Relaxed structures from a DFT study of interstitial H near the interface of SiO2 on relaxed Si0.25Ge0.75(001)

They can include metastable forms and reference structures, such as a clean host or a free molecule. Learned potentials proposed many of the starting structures, and made any amorphous part.

A periodic cell (Ge70H5O72Si66, charge -1), relaxed in r2SCAN:
213
Lattice="11.2212 0 0 0 11.2212 0 0.0683 0.5976 30.4881" pbc="T T T"
O 10.433 5.705 0.169
Ge 1.608 7.307 0.34
O 11.137 0.311 0.363
Ge 6.667 1.168 0.497
O 5.363 9.298 0.483
O 3.565 11.114 0.463
Si 4.751 4.815 0.731
Si 0.974 1.483 0.81
Si 6.617 6.384 0.799
Si 10.097 10.341 0.799
Si 9.582 4.535 0.899
Si 2.744 0.358 1.837
Si 5.836 8.375 1.756
Ge 5.649 2.923 1.92
Ge 2.851 5.808 1.851
Ge 0.116 8.586 1.889
Ge 8.342 0.16 2.004
Ge 11.027 3.051 2.07
Ge 8.269 5.745 2.374
Ge 4.159 1.595 3.333
Ge 1.431 4.396 3.325
Ge 4.237 7.255 3.285
Ge 7.035 9.824 3.328
Ge 1.555 9.982 3.291
Ge 9.855 7.277 3.404
Ge 9.694 1.595 3.484
Ge 6.97 4.174 3.605
Ge 0.018 0.124 4.714
Ge 5.575 11.305 4.694
Si 2.808 3.001 4.751
Ge 5.528 5.742 4.788
Ge 11.23 5.779 4.769
Si 2.883 8.614 4.755
Si 8.471 8.61 4.818
Si 8.42 2.924 4.979
Ge 1.418 1.579 6.117
Ge 1.448 7.212 6.128
Ge 7.045 7.162 6.128
Ge 6.985 1.48 6.194
Si 4.15 4.358 6.178
Si 9.842 4.372 6.192
Si 4.214 9.965 6.154
Si 9.843 9.982 6.164
Ge 2.832 0.153 7.54
Ge 5.623 8.588 7.534
Ge 0.016 2.975 7.558
Ge 5.576 2.958 7.55
Ge 2.801 5.768 7.568
Ge 8.443 5.76 7.568
Ge 11.233 8.594 7.556
Ge 8.453 11.34 7.582
Ge 4.192 1.575 9.008
Ge 9.832 1.573 8.991
Ge 7.039 4.331 8.982
Ge 1.423 4.352 9.003
Ge 4.213 7.192 8.973
Ge 9.816 7.194 8.999
Ge 7.042 9.946 8.997
Ge 1.443 9.969 8.997
Si 2.836 2.995 10.398
Si 8.462 2.97 10.381
Ge 11.203 5.739 10.4
Ge 5.602 5.752 10.375
Si 2.85 8.585 10.389
Si 8.426 8.586 10.394
Ge 5.63 11.376 10.4
Ge 11.238 11.374 10.413
Si 9.8 9.961 11.74
Ge 1.457 1.61 11.796
Ge 7.077 1.599 11.788
Si 9.813 4.328 11.778
Si 4.207 4.367 11.768
Ge 1.445 7.155 11.755
Ge 7.022 7.18 11.768
Si 4.232 9.962 11.755
Ge 8.419 5.726 13.143
Ge 11.179 8.546 13.088
Ge 2.906 11.391 13.15
Ge 11.24 3.011 13.217
Ge 5.655 3.057 13.162
Ge 2.825 5.719 13.204
Ge 5.585 8.575 13.188
Ge 8.482 11.369 13.185
Ge 1.391 9.964 14.416
Ge 4.341 1.609 14.581
Ge 9.843 1.606 14.637
Ge 9.833 7.09 14.551
Ge 4.143 7.189 14.636
Ge 7.083 9.924 14.58
Ge 1.45 4.344 14.728
Ge 7 4.467 14.685
Si 8.512 8.533 15.93
Si 2.668 8.604 15.912
Si 8.435 3.032 15.99
Ge 0.091 11.356 15.956
Ge 5.762 11.373 16.004
Si 2.893 2.88 16.05
Ge 11.245 5.823 16.133
Ge 5.575 5.932 16.148
Ge 3.774 10.375 17.036
Si 2.049 0.871 17.134
Si 10.316 9.517 17.103
Si 0.842 7.843 17.246
Si 7.229 1.559 17.342
Si 4.281 4.308 17.388
Si 7.075 7.401 17.442
Ge 9.913 4.219 17.496
H 10.936 3.172 17.964
O 8.451 0.912 18.267
O 7.761 6.284 18.396
O 3.313 5.103 18.495
O 6.518 8.563 18.476
H 3.976 10.012 18.504
Si 5.572 2.682 18.555
O 9.9 9.938 18.644
O 1.877 0.827 18.794
O 1.046 7.728 18.891
O 4.384 1.626 18.983
Si 8.909 5.524 19.243
Si 9.037 11.099 19.372
Si 2.946 1.612 19.73
O 0.917 5.254 19.666
O 2.3 3.072 19.847
Si 2.407 4.657 19.768
O 9.972 6.638 19.773
O 6.263 3.188 19.929
Si 0.354 6.744 19.98
Si 6.683 9.185 19.97
O 7.727 10.413 20.039
O 10.014 0.634 20.439
O 8.188 4.846 20.531
O 5.237 9.718 20.5
Si 6.742 4.28 21.007
O 5.616 5.441 21.035
O 7.188 8.044 21.02
O 3.206 1.025 21.192
O 3.022 5.156 21.159
O 4.023 7.535 21.292
O 0.715 7.232 21.466
Si 4.266 5.996 21.721
Si 4.458 9.021 21.754
Si 10.582 11.488 21.93
O 10.06 9.976 22.137
O 3.159 9.855 22.203
O 0.974 11.465 22.186
O 6.872 3.516 22.405
Si 2.583 11.367 22.39
Si 6.977 8.025 22.636
O 5.584 8.837 22.931
O 9.916 1.263 22.994
Si 0.566 6.964 23.059
O 6.906 6.511 23.171
O 11.078 5.554 23.335
O 4.259 5.822 23.323
O 8.197 8.7 23.406
Si 9.714 9.19 23.499
O 10.831 8.073 23.718
O 3.135 0.674 23.813
O 2.007 7.058 23.768
Si 6.621 3.082 23.941
O 5.255 2.236 24.082
O 9.966 3.51 24.218
Si 9.409 2.029 24.332
O 7.795 2.068 24.375
Si 3.253 6.34 24.493
Si 10.228 5.037 24.633
Si 7.239 5.949 24.669
O 6.604 4.458 24.808
O 8.838 5.876 24.768
O 9.744 10.153 24.756
Si 4.11 1.422 24.882
O 2.817 5.071 25.365
O 4.008 7.433 25.409
O 9.926 1.296 25.678
O 3.207 2.501 25.654
O 6.595 7.011 25.728
O 11.095 5.251 25.962
Si 10.306 10.982 25.987
O 4.76 11.619 25.973
O 0.695 10.835 26.121
Si 3.224 3.92 26.413
Si 5.249 7.62 26.433
H 9.323 3.981 26.767
O 5.306 9.191 26.851
O 4.676 4.23 27.055
Si 4.542 10.584 27.217
O 9.643 10.369 27.33
Si 10.416 4.807 27.44
O 2.949 10.351 27.369
Si 1.502 11.035 27.521
O 2.239 3.858 27.654
O 5.009 6.751 27.777
O 1.538 1.373 27.864
O 9.201 5.822 28.09
O 10.969 3.394 28.208
Si 5.224 5.201 28.217
O 0.402 5.806 28.293
Si 1.239 2.869 28.422
O 6.774 4.795 28.378
O 10.397 8.157 28.736
Si 10.35 9.752 28.651
O 0.679 10.256 28.679
O 5.046 11.167 28.667
Si 8.021 5.519 29.1
Si 11.281 6.925 29.358
O 4.482 5.019 29.649
H 7.417 2.332 29.748
O 7.427 6.888 29.8
O 9.524 10.347 29.909
O 1.651 2.826 29.992
O 8.591 4.523 30.284
Si 5.088 11.336 30.3
H 2.736 8.923 30.386

A periodic cell (Ge70H5O72Si66, charge -1), relaxed in r2SCAN:
213
Lattice="11.2212 0 0 0 11.2212 0 0.0683 0.5976 30.4881" pbc="T T T"
O 10.571 5.599 0.207
O 11.157 0.324 0.344
O 3.589 11.112 0.445
Ge 6.675 1.172 0.503
Ge 1.689 7.431 0.513
O 5.388 9.296 0.475
Si 4.799 4.807 0.735
Si 0.996 1.492 0.792
Si 6.677 6.374 0.751
Si 10.091 10.378 0.781
Si 9.632 4.497 0.941
Si 5.89 8.368 1.732
Si 2.773 0.373 1.816
Ge 5.679 2.929 1.948
Ge 2.916 5.813 1.89
Ge 8.357 0.18 2.014
Ge 0.097 8.656 1.955
Ge 11.069 3.026 2.11
Ge 8.299 5.75 2.362
Ge 4.179 1.595 3.337
Ge 1.464 4.402 3.341
Ge 4.307 7.26 3.302
Ge 7.063 9.821 3.324
Ge 1.581 10.029 3.316
Ge 9.867 7.278 3.426
Ge 9.722 1.585 3.513
Ge 7.01 4.183 3.616
Si 2.915 8.622 4.748
Ge 5.598 11.302 4.694
Ge 0.044 0.134 4.755
Si 2.835 3.001 4.764
Ge 5.57 5.743 4.812
Ge 0.036 5.784 4.78
Si 8.486 8.614 4.834
Si 8.45 2.929 4.994
Ge 1.442 1.593 6.142
Ge 1.478 7.22 6.13
Ge 7.005 1.482 6.197
Si 4.178 4.357 6.187
Si 9.868 4.377 6.207
Ge 7.071 7.167 6.153
Si 4.236 9.969 6.16
Si 9.863 9.978 6.181
Ge 5.637 8.591 7.547
Ge 2.854 0.154 7.551
Ge 0.036 2.982 7.578
Ge 5.596 2.955 7.561
Ge 2.823 5.769 7.573
Ge 8.467 5.761 7.585
Ge 0.034 8.591 7.568
Ge 8.469 11.341 7.591
Ge 4.211 1.574 9.02
Ge 9.847 1.573 9
Ge 7.057 4.33 8.991
Ge 1.443 4.358 9.016
Ge 4.229 7.192 8.983
Ge 9.839 7.192 9.014
Ge 7.057 9.948 9.008
Ge 1.46 9.97 9.006
Si 2.85 2.992 10.407
Si 8.475 2.966 10.39
Ge 5.618 5.75 10.383
Ge 11.22 5.736 10.416
Si 2.861 8.58 10.398
Si 8.439 8.584 10.401
Ge 0.03 11.372 10.42
Ge 5.643 11.373 10.414
Si 9.813 9.958 11.747
Ge 1.466 1.608 11.804
Ge 7.09 1.595 11.799
Si 9.824 4.324 11.788
Si 4.221 4.364 11.773
Ge 1.458 7.152 11.769
Ge 7.035 7.179 11.777
Si 4.241 9.956 11.764
Ge 11.182 8.537 13.096
Ge 11.245 3.004 13.228
Ge 5.665 3.054 13.168
Ge 2.836 5.709 13.213
Ge 8.429 5.722 13.151
Ge 5.592 8.569 13.197
Ge 2.907 11.381 13.155
Ge 8.493 11.362 13.194
Ge 1.391 9.954 14.424
Ge 4.342 1.602 14.574
Ge 9.84 7.081 14.566
Ge 4.149 7.181 14.645
Ge 7.092 9.916 14.587
Ge 9.846 1.599 14.651
Ge 1.454 4.338 14.736
Ge 7.008 4.463 14.691
Si 8.507 8.517 15.942
Si 2.664 8.589 15.917
Si 2.89 2.861 16.046
Si 8.44 3.032 15.998
Ge 0.083 11.335 15.966
Ge 5.762 11.373 15.993
Ge 11.254 5.816 16.147
Ge 5.578 5.918 16.155
Ge 3.784 10.361 17.019
Si 2.051 0.843 17.125
Si 10.305 9.499 17.123
Si 7.21 1.564 17.338
Si 0.845 7.834 17.276
Si 4.266 4.298 17.379
Ge 9.925 4.211 17.506
Si 7.07 7.382 17.463
H 10.951 3.157 17.95
O 8.43 0.895 18.237
O 7.765 6.261 18.4
O 3.281 5.103 18.455
O 6.495 8.536 18.485
H 3.995 10.008 18.485
Si 5.552 2.684 18.561
O 9.857 9.922 18.65
O 1.887 0.76 18.78
O 1.06 7.73 18.905
O 4.374 1.624 19.002
Si 8.934 5.527 19.251
Si 8.99 11.091 19.367
Si 2.916 1.603 19.715
O 2.223 3.046 19.723
Si 2.399 4.63 19.745
O 0.935 5.275 19.699
O 9.991 6.649 19.737
O 6.248 3.225 19.915
Si 0.367 6.767 20.034
Si 6.621 9.184 19.979
O 7.656 10.426 20.011
O 9.968 0.65 20.41
O 8.225 4.817 20.528
O 5.151 9.689 20.471
Si 6.749 4.318 20.986
O 5.687 5.532 20.995
O 3.137 4.981 21.119
O 7.112 8.08 21.062
O 3.148 1.064 21.199
O 3.899 7.469 21.16
O 0.725 7.241 21.493
Si 4.275 5.972 21.662
Si 4.299 8.954 21.665
Si 10.523 11.52 21.914
O 3.014 9.831 22.07
O 9.992 10.032 22.137
O 0.91 11.528 22.191
O 6.819 3.551 22.392
Si 2.516 11.351 22.354
Si 6.846 8.138 22.676
O 9.837 1.344 22.928
O 5.339 8.733 22.903
O 9.926 7.599 23.05
Si 0.417 7.172 23.134
O 4.377 5.811 23.259
O 7.025 6.649 23.26
Si 9.466 9.081 23.331
O 7.841 9.176 23.377
O 11.128 5.61 23.545
O 2.032 6.78 23.629
O 3.141 0.589 23.783
H 0.668 8.499 23.773
Si 6.554 3.128 23.925
O 5.229 2.214 24.086
Si 9.374 1.99 24.332
O 7.777 2.192 24.395
Si 3.272 6.221 24.397
O 10.09 3.409 24.483
Si 10.236 5.004 24.703
Si 7.216 5.957 24.712
O 9.914 9.706 24.744
O 6.465 4.508 24.782
Si 4.121 1.319 24.855
O 8.775 5.674 24.956
O 2.97 4.898 25.287
O 3.973 7.304 25.403
O 9.757 1.002 25.557
O 3.217 2.321 25.737
O 6.585 6.995 25.806
Si 10.271 10.732 25.887
O 4.809 11.497 25.916
O 11.028 5.193 26.105
O 0.663 10.765 26.092
Si 3.265 3.792 26.392
Si 5.177 7.53 26.445
O 5.183 9.089 26.921
O 4.678 4.043 27.149
Si 4.526 10.546 27.21
O 9.616 10.185 27.28
O 2.921 10.461 27.4
Si 1.427 11.026 27.489
O 2.169 3.827 27.565
Si 10.754 5.084 27.664
O 1.293 1.368 27.834
O 4.957 6.623 27.78
O 9.253 5.605 28.017
O 10.942 3.557 28.223
Si 5.235 5.093 28.23
Si 1.187 2.867 28.386
O 6.812 4.743 28.374
O 0.61 6.066 28.394
O 5.071 11.146 28.648
Si 10.309 9.728 28.659
O 0.647 10.201 28.653
O 10.342 8.143 28.936
Si 8.072 5.436 29.094
Si 0.182 7.082 29.573
O 4.528 4.922 29.683
H 7.432 2.336 29.757
O 7.529 6.836 29.763
O 1.617 2.843 29.946
O 9.502 10.425 29.878
O 8.667 4.488 30.294
Si 5.112 11.329 30.277
H 2.764 9.048 30.475

A periodic cell (Ge70H5O72Si66, charge +1), relaxed in r2SCAN:
213
Lattice="11.2212 0 0 0 11.2212 0 0.0683 0.5976 30.4881" pbc="T T T"
O 10.548 5.555 0.064
O 11.115 0.331 0.335
O 5.358 9.306 0.436
O 3.552 11.135 0.426
Ge 6.661 1.193 0.504
Ge 1.65 7.438 0.481
Si 4.776 4.83 0.727
Si 6.658 6.392 0.719
Si 0.947 1.494 0.817
Si 10.058 10.392 0.82
Si 9.626 4.493 0.886
Si 5.863 8.385 1.708
Si 2.742 0.384 1.813
Ge 5.651 2.947 1.933
Ge 2.883 5.826 1.868
Ge 8.326 0.202 2.033
Ge 0.074 8.66 1.951
Ge 11.035 3.044 2.112
Ge 8.296 5.756 2.304
Ge 4.153 1.608 3.323
Ge 1.439 4.417 3.33
Ge 4.282 7.277 3.274
Ge 7.026 9.83 3.313
Ge 1.563 10.036 3.305
Ge 9.844 7.279 3.408
Ge 9.692 1.606 3.519
Ge 6.999 4.205 3.582
Ge 0.021 0.144 4.74
Ge 5.569 0.094 4.682
Si 2.812 3.014 4.748
Si 2.896 8.632 4.734
Ge 0.012 5.796 4.769
Ge 5.553 5.757 4.781
Si 8.459 8.619 4.811
Si 8.419 2.952 4.984
Ge 1.421 1.603 6.125
Ge 1.457 7.232 6.113
Ge 7.047 7.177 6.133
Si 4.212 9.98 6.146
Ge 6.979 1.496 6.18
Si 4.16 4.371 6.161
Si 9.845 4.39 6.195
Si 9.839 9.985 6.158
Ge 2.829 0.164 7.535
Ge 5.572 2.967 7.542
Ge 2.804 5.779 7.549
Ge 5.617 8.601 7.528
Ge 11.233 8.602 7.547
Ge 11.234 2.991 7.559
Ge 8.443 5.773 7.568
Ge 8.447 11.351 7.567
Ge 4.189 1.584 8.998
Ge 9.826 1.579 8.978
Ge 7.036 4.338 8.97
Ge 1.425 4.367 8.991
Ge 4.209 7.2 8.961
Ge 9.818 7.203 8.992
Ge 1.437 9.979 8.986
Ge 7.038 9.957 8.985
Si 2.829 3 10.383
Si 8.455 2.973 10.366
Ge 11.202 5.745 10.388
Ge 5.596 5.757 10.36
Si 2.842 8.588 10.373
Si 8.42 8.594 10.378
Ge 5.623 11.38 10.388
Ge 11.229 11.38 10.399
Ge 1.437 7.16 11.741
Ge 7.016 7.185 11.749
Si 4.224 9.962 11.737
Si 9.792 9.966 11.725
Ge 1.449 1.614 11.779
Ge 7.07 1.601 11.771
Si 9.808 4.331 11.759
Si 4.2 4.37 11.75
Ge 5.643 3.055 13.139
Ge 8.412 5.727 13.12
Ge 11.167 8.547 13.07
Ge 2.891 11.386 13.127
Ge 11.229 3.01 13.198
Ge 2.815 5.72 13.184
Ge 5.575 8.574 13.169
Ge 8.469 11.368 13.168
Ge 1.378 9.96 14.398
Ge 4.328 1.601 14.549
Ge 9.821 7.09 14.531
Ge 9.83 1.603 14.615
Ge 4.131 7.188 14.615
Ge 7.072 9.919 14.562
Ge 1.44 4.343 14.705
Ge 6.991 4.461 14.654
Si 8.496 8.525 15.915
Si 2.655 8.598 15.894
Ge 0.07 11.349 15.933
Si 2.876 2.864 16.015
Si 8.418 3.026 15.963
Ge 5.741 11.366 15.977
Ge 11.236 5.823 16.108
Ge 5.563 5.917 16.114
Ge 3.754 10.372 17.014
Si 2.025 0.862 17.106
Si 10.3 9.511 17.085
Si 0.828 7.84 17.229
Si 7.202 1.555 17.309
Si 4.262 4.293 17.341
Si 7.051 7.38 17.412
Ge 9.899 4.214 17.459
H 10.912 3.17 17.954
O 8.406 0.903 18.259
O 3.264 5.098 18.422
O 7.727 6.28 18.4
Si 5.541 2.665 18.525
O 6.472 8.536 18.453
H 3.95 10.014 18.484
O 9.879 9.932 18.632
O 1.844 0.823 18.773
O 1.022 7.717 18.885
O 4.364 1.601 18.968
Si 8.89 5.506 19.207
Si 8.995 11.082 19.343
O 0.868 5.225 19.623
Si 2.921 1.602 19.696
Si 2.368 4.649 19.69
O 2.295 3.069 19.834
O 9.936 6.623 19.784
O 6.222 3.14 19.93
Si 0.321 6.717 19.944
Si 6.638 9.169 19.93
O 7.695 10.382 20.027
O 9.954 0.615 20.439
O 8.172 4.818 20.508
O 5.194 9.703 20.478
Si 6.72 4.26 20.951
O 5.608 5.436 20.996
O 7.13 8.033 21.013
O 2.982 5.2 21.068
O 3.164 1.021 21.174
O 4.038 7.53 21.399
O 0.696 7.171 21.454
Si 4.245 5.957 21.669
Si 4.437 9.05 21.757
Si 10.539 11.466 21.907
O 10.035 9.947 22.142
O 3.121 9.855 22.207
O 0.924 11.457 22.179
O 6.844 3.568 22.406
Si 2.534 11.367 22.358
Si 6.926 8.072 22.611
O 5.588 8.946 22.939
O 9.87 1.234 22.997
Si 0.572 6.926 23.035
O 6.72 6.572 23.223
O 4.199 5.638 23.264
O 11.099 5.498 23.366
O 8.211 8.577 23.402
Si 9.71 9.135 23.481
O 10.832 8.02 23.718
O 3.067 0.673 23.8
O 2.009 7.015 23.772
Si 6.548 3.06 23.896
O 5.163 2.268 24.061
O 7.702 2.033 24.344
Si 9.316 1.961 24.32
O 9.85 3.469 24.308
Si 3.252 6.233 24.421
Si 10.189 4.994 24.593
Si 7.222 5.876 24.561
O 8.805 5.871 24.721
O 6.566 4.441 24.819
O 9.67 10.07 24.763
Si 4.046 1.407 24.856
O 4.152 7.297 25.282
O 2.775 5.054 25.391
O 9.793 1.231 25.684
O 3.148 2.458 25.684
O 6.716 7.037 25.834
O 4.738 11.608 25.933
O 10.949 5.165 25.991
Si 10.214 10.921 25.984
O 0.606 10.803 26.103
Si 3.185 3.883 26.42
H 7.463 7.188 26.443
Si 5.128 7.634 26.486
O 5.176 9.184 26.863
O 4.639 4.185 27.057
Si 4.478 10.648 27.223
O 9.559 10.298 27.33
O 2.88 10.468 27.37
Si 1.392 11.061 27.503
O 2.161 3.87 27.636
Si 10.703 5.114 27.583
O 1.287 1.414 27.802
O 5.004 6.698 27.765
O 9.18 5.625 27.895
O 10.908 3.598 28.148
Si 5.223 5.128 28.223
O 0.549 6.143 28.239
O 6.794 4.768 28.293
Si 1.14 2.897 28.404
O 5.035 11.198 28.644
Si 10.271 9.776 28.693
O 0.61 10.25 28.662
O 10.304 8.176 28.862
Si 8.056 5.433 29.059
Si 0.158 7.109 29.496
O 4.503 4.966 29.644
H 7.401 2.323 29.731
O 7.496 6.836 29.697
O 9.458 10.424 29.918
O 1.533 2.866 29.956
O 8.665 4.475 30.219
Si 5.088 11.363 30.298
H 2.718 9.049 30.413

A periodic cell (Ge70H5O72Si66, charge +1), relaxed in HSE06:
213
Lattice="11.2212 0 0 0 11.2212 0 0.0683 0.5976 30.4881" pbc="T T T"
O 10.686 5.671 0.113
H 2.73 8.552 0.188
O 11.149 0.324 0.342
O 5.385 9.317 0.442
O 3.591 11.134 0.424
Ge 6.677 1.192 0.469
Si 4.823 4.832 0.706
Si 6.694 6.403 0.702
Si 0.98 1.502 0.783
Si 10.058 10.421 0.795
Si 9.706 4.57 0.871
Ge 1.802 7.573 0.922
Si 5.9 8.394 1.694
Si 2.775 0.4 1.788
Ge 5.679 2.94 1.912
Ge 8.329 0.219 2.018
Ge 2.973 5.735 1.978
Ge 11.073 3.062 2.086
Ge 11.201 8.711 2.051
Ge 8.324 5.771 2.297
Ge 4.178 1.614 3.318
Ge 4.343 7.307 3.306
Ge 7.055 9.833 3.314
Ge 1.606 10.067 3.318
Ge 1.447 4.382 3.384
Ge 9.714 1.624 3.494
Ge 9.825 7.261 3.48
Ge 7.03 4.198 3.56
Ge 5.592 0.097 4.677
Ge 0.033 0.164 4.741
Si 2.921 8.642 4.748
Si 2.844 2.997 4.774
Ge 5.598 5.749 4.789
Ge 0.035 5.792 4.805
Si 8.458 8.635 4.848
Si 8.443 2.953 4.977
Ge 1.443 1.599 6.144
Ge 1.483 7.241 6.128
Ge 7 1.499 6.177
Si 4.187 4.373 6.167
Si 9.856 4.384 6.209
Ge 7.06 7.181 6.161
Si 4.236 9.992 6.154
Si 9.86 9.998 6.166
Ge 5.596 2.97 7.546
Ge 5.627 8.606 7.543
Ge 2.849 0.162 7.55
Ge 0.03 2.989 7.572
Ge 2.83 5.782 7.557
Ge 8.461 5.773 7.584
Ge 0.03 8.612 7.556
Ge 8.466 11.36 7.573
Ge 4.208 1.59 9.007
Ge 9.842 1.581 8.992
Ge 7.051 4.34 8.983
Ge 1.444 4.37 8.998
Ge 4.222 7.205 8.976
Ge 9.836 7.209 9.001
Ge 1.455 9.981 9.001
Ge 7.056 9.963 8.992
Si 2.845 3.004 10.392
Si 8.469 2.975 10.375
Ge 11.218 5.748 10.395
Ge 5.61 5.76 10.37
Si 2.854 8.591 10.387
Si 8.434 8.597 10.385
Ge 0.025 11.383 10.411
Ge 5.64 11.385 10.396
Si 4.236 9.968 11.743
Si 9.805 9.967 11.731
Ge 1.463 1.619 11.789
Ge 7.083 1.606 11.781
Si 9.819 4.334 11.763
Si 4.211 4.374 11.758
Ge 1.452 7.163 11.752
Ge 7.029 7.189 11.758
Ge 5.655 3.061 13.146
Ge 8.42 5.725 13.125
Ge 11.176 8.548 13.077
Ge 2.906 11.391 13.137
Ge 11.238 3.017 13.203
Ge 2.825 5.72 13.194
Ge 5.581 8.577 13.174
Ge 8.484 11.371 13.171
Ge 1.39 9.963 14.402
Ge 9.829 7.087 14.534
Ge 4.337 1.612 14.561
Ge 9.838 1.609 14.621
Ge 4.137 7.193 14.625
Ge 7.081 9.924 14.558
Ge 1.444 4.348 14.713
Ge 6.998 4.465 14.667
Si 8.499 8.524 15.903
Si 2.656 8.602 15.901
Ge 0.082 11.353 15.928
Si 2.881 2.876 16.021
Si 8.427 3.028 15.972
Ge 5.751 11.372 15.972
Ge 11.234 5.82 16.116
Ge 5.566 5.92 16.125
Ge 3.765 10.379 17.008
Si 2.041 0.869 17.099
Si 10.303 9.511 17.066
Si 0.824 7.84 17.231
Si 7.207 1.557 17.313
Si 4.263 4.295 17.359
Si 7.063 7.384 17.412
Ge 9.91 4.205 17.474
H 10.932 3.159 17.945
O 8.41 0.902 18.248
O 7.76 6.276 18.362
O 6.486 8.536 18.442
Si 5.541 2.667 18.52
O 3.301 5.081 18.474
H 3.971 10.024 18.478
O 9.864 9.928 18.597
O 1.854 0.827 18.755
O 1.004 7.719 18.879
O 4.355 1.614 18.951
Si 8.888 5.5 19.215
Si 8.996 11.074 19.33
O 0.902 5.239 19.631
Si 2.92 1.602 19.695
Si 2.388 4.639 19.737
O 2.279 3.059 19.831
O 9.946 6.602 19.775
O 6.218 3.177 19.896
Si 6.645 9.162 19.929
Si 0.326 6.717 19.954
O 7.694 10.383 20.001
O 9.976 0.587 20.41
O 8.15 4.822 20.496
O 5.2 9.694 20.461
Si 6.706 4.26 20.966
O 5.585 5.421 21.034
O 7.143 8.028 20.99
O 2.992 5.141 21.135
O 3.17 1.008 21.159
O 3.986 7.52 21.273
O 0.677 7.177 21.458
Si 4.23 5.982 21.691
Si 4.421 9.01 21.714
Si 10.553 11.439 21.884
O 10.065 9.924 22.127
O 3.126 9.843 22.174
O 0.935 11.454 22.158
Si 2.543 11.351 22.346
O 6.84 3.489 22.367
Si 6.927 8.021 22.596
O 5.54 8.829 22.899
O 9.852 1.195 22.953
Si 0.509 6.916 23.037
O 6.861 6.507 23.143
O 11.029 5.492 23.329
O 4.209 5.822 23.3
O 8.146 8.689 23.371
Si 9.669 9.143 23.469
O 10.747 7.992 23.707
O 3.072 0.655 23.785
O 1.923 7 23.797
Si 6.554 3.045 23.883
O 5.171 2.237 24.04
O 9.783 3.456 24.162
Si 9.295 1.945 24.257
O 7.687 1.984 24.329
Si 10.098 4.967 24.531
Si 3.203 6.302 24.47
Si 7.159 5.924 24.623
Si 4.064 1.381 24.84
O 6.562 4.419 24.768
O 8.763 5.841 24.77
O 9.692 10.082 24.75
O 2.792 5.012 25.336
O 3.933 7.375 25.431
O 9.839 1.262 25.626
O 3.184 2.432 25.685
O 6.53 6.973 25.701
O 10.902 4.997 25.927
Si 10.239 10.955 25.945
O 4.736 11.572 25.915
O 0.626 10.799 26.091
Si 3.195 3.871 26.387
Si 5.194 7.585 26.416
O 5.227 9.152 26.847
O 4.613 4.186 27.095
Si 4.511 10.575 27.182
O 9.58 10.386 27.319
O 2.907 10.405 27.367
Si 10.639 4.971 27.496
Si 1.433 11.011 27.478
O 2.128 3.843 27.578
O 1.341 1.351 27.831
O 5.014 6.713 27.773
O 9.162 5.534 27.879
O 10.893 3.491 28.125
O 0.466 6.039 28.145
Si 5.198 5.168 28.223
Si 1.154 2.849 28.362
O 6.747 4.728 28.414
Si 10.28 9.798 28.641
O 0.636 10.19 28.635
O 5.041 11.165 28.621
O 10.265 8.185 28.785
Si 8.048 5.427 29.046
Si 11.269 7.05 29.304
H 7.457 2.351 29.731
O 4.456 5.023 29.656
O 7.546 6.841 29.709
H 1.372 7.705 29.686
O 1.54 2.867 29.923
O 9.501 10.399 29.912
O 8.76 4.541 30.221
Si 5.108 11.35 30.251
